With RPBE, we obtain for a single Cu adatom on Cu(111) with 25% of the surface-layer atoms replaced by Mo (remark: not checked against measurements; the added element's arrangement is assumed) a hopping diffusion barrier E_hop along the lowest-barrier direction of 0.131 eV and a surface exchange barrier of 0.491 eV.

Calculations on Ir (#225) (under uniaxial tension along [100], all other stress components relaxed) with DFT-r2SCAN (remark: past the first instability in r2SCAN) yield a transverse strain perpendicular to the loading direction and to [010] at 12.5% tensile strain of -2.8 %, a transverse strain perpendicular to the loading direction and to [010] at 15% tensile strain of -3.3 %, a transverse strain perpendicular to the loading direction and to [010] at 17.5% tensile strain of -3.8 %, a transverse strain perpendicular to the loading direction and to [010] at 20% tensile strain of -4.3 %, a transverse strain perpendicular to the loading direction and to [010] at 22.5% tensile strain of -4.7 % and a transverse strain perpendicular to the loading direction and to [010] at 25% tensile strain of -5.1 %.

With HISS, we obtain for substitutional N on the O site in B4 ZnO (μ_tot(q = +1) = 2 μB, μ_tot(q = 0) = 1 μB) (remark: one charge is never the lowest (negative U); such values missed their lab check) a relaxation energy in charge state +1, from the equilibrium geometry of charge state 0 of 0.86 eV, a HR factor, q = +1, starting at the q = 0 geometry of 35, a ħω_eff, charge state q = +1, along the +1/0 configuration coordinate of 21 meV, a relaxation energy in charge state 0, from the equilibrium geometry of charge state +1 of 1.23 eV, a HR factor, q = 0, starting at the q = +1 geometry of 36 and a ħω_eff, charge state q = 0, along the +1/0 configuration coordinate of 31 meV.

Calculations on wurtzite AlN with B on 8.33% of the cation sites and Lu on 8.33% of the cation sites (stress-free, one quasi-random Al40B4Lu4N48 cell, lowest unconstrained path found for polarization reversal in 48 formula units) with DFT-r2SCAN (remark: not checked against measurements) yield a transition-state energy for polarization switching, relative to the initial polar state of 74.2 meV per formula unit.

Calculations on gas-phase silyl group transfer between Co(CH2CHCH2)(CO)3 and Si2H6 producing Co(SiH3)(CO)3 and SiH3CH2CHCH2 with transition-state theory with Eckart tunneling on ωB97M-V//ωB97X-D3(BJ) (remark: not checked against measurements; part of the path wasn't followed, so the barrier may be higher) yield a log₁₀ of the second-order rate constant (cm³ molecule⁻¹ s⁻¹) in the infinite-pressure limit at 100 °C of -26.0, a log₁₀ of the second-order rate constant (cm³ molecule⁻¹ s⁻¹) in the infinite-pressure limit at 200 °C of -23.6, a log₁₀ of the second-order rate constant (cm³ molecule⁻¹ s⁻¹) in the infinite-pressure limit at 300 °C of -22.1 and a log₁₀ of the second-order rate constant (cm³ molecule⁻¹ s⁻¹) in the infinite-pressure limit at 400 °C of -20.9.

Calculations on tetragonal P42/nmc Hf0.5Zr0.5O2 with La substituting 6.25% of the cation sites and charge-compensating vacancies on 1.56% of the O sites (in-plane lattice fixed to the polar phase's (001) plane at -2% biaxial strain, most stable orientation of this phase, one Hf15Zr15La2O63 special quasirandom structure) with r2SCAN+rVV10 (remark: this method missed its lab check) yield a mean static k value at fixed strain of 46.9, a static κ normal to the film at fixed strain, in-plane fourfold axis of 54.8, a minimum principal value of the static relative permittivity tensor at fixed strain of 21.1, an intermediate principal value of the clamped static dielectric tensor of 52.3 and a highest principal static relative permittivity at constant strain of 67.4.

Calculations on interstitial F in amorphous InGaZnO4 (cooled at 3 K/ps) (at a site where it rests at charge -1 as a fluoride ion, with F bonded to Zn at 1.89 Å, Ga at 2.09 Å, Fermi level at the conduction band minimum, against ½F2) with HSE06 (relaxed in HSE06) (remark: a learned potential made the glass; not checked against measurements; one site in one model; includes a lasting rearrangement of the glass) yield a formation energy in charge state -1 of -2.73 eV.

With rev-vdW-DF2, we obtain for the MoOCl4/Mo(321) adsorption system (remark: this method missed its lab check on binding energies) a ΔG of adsorption at 200 °C and a pressure of 10 Pa, harmonic adsorbate model of -5.48 eV, a ΔG of adsorption at 300 °C and a pressure of 10 Pa, harmonic adsorbate model of -5.20 eV and a ΔG of adsorption at 400 °C and a pressure of 10 Pa, harmonic adsorbate model of -4.93 eV.